Q: What does DFT (LDA) give for C1 Cl1 N1 [I4mm]?
A: The computed Eg^dir is 5.574 eV.